First-principles data

[harmonic transition-state theory on RPBE//rev-vdW-DF2] reaction ScHCp2* + H* → ScCp2* + H2* on Al/Sc-terminated Al3Sc(111) (remark: an adsorbate's ring lies on the surface, and has nearly left its metal; only an estimate, as no saddle converged): 200 °C forward rate constant per site at unit coverages, log10(k/s⁻¹) = 2.1, 300 °C forward rate constant per site at unit coverages, log10(k/s⁻¹) = 4.0, 400 °C forward rate constant per site at unit coverages, log10(k/s⁻¹) = 5.3
[LAK on r²SCAN geometries] amorphous gallium-zinc oxide (5:1 Ga:Zn), hydroxyl's H at interstitial H (charge -1; with two electrons trapped on metals) (remark: such values missed their lab check, which had only other elements; a learned potential made the glass; some sites may ionize in a larger cell; some sites aren't minima in HSE06; most sites include a lasting rearrangement of the glass): absolute ²H quadrupole coupling constant C_Q, averaged over 36 sites = 0.246 MHz, lower end of the range of ²H C_Q magnitudes at 36 sites = 0.095 MHz, highest absolute value of C_Q(²H) across 36 sites = 0.310 MHz, standard deviation (1σ) of the magnitude of the ²H quadrupolar coupling constant C_Q over 36 sites = 0.056 MHz, size of the quadrupole coupling C_Q of ²H, mean over the 20 sites where its O is bonded to 2 Ga = 0.250 MHz, unsigned quadrupolar coupling C_Q of the ²H nucleus, average of the 6 sites where its oxygen atom has bonds to 2 Ga and 1 Zn = 0.208 MHz
[RPBE+D4] Al diffusion along the coincidence interface of Cu(111) with two sheets of graphene, cell matching 12:13, misorientation 16.1°, strain on graphene -1.5%/-1.5% (remark: the same calculation in r2SCAN missed its lab check; an idealized interface): activation enthalpy of diffusion in the [-101] direction, including any defect formation enthalpy = 1.89 eV, activation enthalpy of diffusion in the [1-21] direction, including any defect formation enthalpy = 1.89 eV
[r²SCAN] amorphous In-Ga oxide (In:Ga = 1:5), Ga atom (bonded to 5 O; 3.74 Å from the defect) at an O vacancy (charge +2; the missing O was bonded to 1 In and 2 Ga; nearest metals Ga at 1.7 Å, Ga at 2.3 Å, In at 2.5 Å, Ga at 3.0 Å and Ga at 3.2 Å) (remark: such values missed their lab check; a learned potential made the glass): gallium-71 quadrupolar coupling C_Q = 15.7 MHz, EFG asymmetry parameter η = 0.55
[r²SCAN] amorphous indium-gallium oxide (1:1 In:Ga), O atom (bonded to 2 In and 1 Ga; 3.30 Å from the defect) at an O vacancy (charge +2; the missing O was bonded to 1 In and 2 Ga; nearest metals Ga at 1.8 Å, In at 1.9 Å, Ga at 2.9 Å, Ga at 3.2 Å and In at 3.7 Å) (remark: such values missed their lab check; a learned potential made the glass): ¹⁷O quadrupolar coupling constant C_Q = 5.79 MHz, EFG asymmetry parameter η = 0.29
[r²SCAN ΔSCF on r²SCAN+rVV10 geometries] 0.5 ML O(3-fold hollow)/W(110)-(2×1), N atom (in C2H6N; bonded to 2 C, and to 2 W of the surface) of the adsorbed product of the step Hf(NMe2)4 → Hf(NMe2)3* + NMe2*, adsorbed at a surface density of 0.88 × 10¹⁴ per cm² (remark: not checked against measurements; the product may have lower forms): N 1s core-level shift relative to N bonded to 2 C and Hf in gas-phase Hf(NMe2)4 (adsorbate-free surface's work function added) = 0.59 eV, initial-state term of the nitrogen 1s core-level shift (CLS) after adding the adsorbate-free surface's work function, taking nitrogen bonded to 2 C and Hf in an isolated Hf[N(CH₃)₂]₄ molecule as zero = 2.93 eV, final-state (screening) part of the N 1s shift (relative to N bonded to 2 C and Hf in gaseous Hf(NMe2)4, after adding the adsorbate-free surface's work function) = -2.34 eV
[TASK on r²SCAN geometries] germanium-doped BAs (F-43m) with a dopant concentration of 5.7×10²⁰ atoms/cm³ (1.56% of the arsenic replaced), periodically repeated neutral dopants, lattice constants fixed at the undoped r2SCAN values, no SOC (remark: not checked against measurements): distance of the Fermi level below the top of the valence band when as many holes are added to the undoped host's rigid bands = 0.285 eV, DOS at the Fermi level in the rigid-band approximation (undoped host, same hole density) = 3.1e+21 per eV per cm³
[RPBE//rev-vdW-DF2] surface step Al(C2H5)2I* → Al(C2H5)I* + C2H5* on Al-terminated ZrAl3(110) with the D0₂₃ structure (remark: no saddle, as the path falls straight to the products; a reactant or product has no intact minimum; further bonds break past the saddle): E_a,app along the proposed path (gas-phase reactant as reference) = -0.65 eV